Calculated properties

r2SCAN with a full core hole gives an O atom (neighbours Zn at 1.86 Å (which has 3 O), Zn at 1.89 Å (4 O), In at 2.05 Å (5 O)) in underdense amorphous InGaZnO₄ of density 5.24 g/cm³ (pristine, quenched model 8, 1 eV broadening, energies calibrated against the measured ZnO peak) (remark: not checked against measurements; a learned potential made the glass) an O K-edge XAS peak cross-section (1st of 5 peaks) of 0.86 Mb, a σ_peak (O K-edge, 2nd of 5 peaks) of 0.86 Mb, a photoabsorption cross-section σ at the 3rd of 5 O K-edge peaks of 0.84 Mb, a σ_peak (O K-edge, peak 4 of 5) of 0.45 Mb and a σ_peak (O K-edge, peak 5 of 5) of 0.45 Mb.